| Crystal | Case | Method | Remark | Si 2p3/2 BE (vs. E_vac of the adsorbate-free surface, one-point calibration to experiment) [eV] | Silicon 2p3/2 core-electron binding energy shift (ΔCEBE) from the same level in the substrate [eV] | Si 2p3/2 initial-state shift vs. the substrate line [eV] | Relaxation contribution to the Si 2p3/2 chemical shift with respect to the substrate peak [eV] |
|---|---|---|---|---|---|---|---|
| pristine β-Si3N4(0001) | surface Si atom (bonded to 3 N, and to Ru of the adsorbate; 0.2 Å below the adsorbate-free surface's top heavy atom) beside intact adsorbed RuCp2, surface coverage 0.67 nm⁻² | r2SCAN ΔSCF on r2SCAN+rVV10 geometries | its lab check passed, but had no case like this; the surface is metastable, as it has a lower form; partly dissociated, with a bond stretched by over 18% | 106.37 | -0.44 | -0.03 | -0.41 |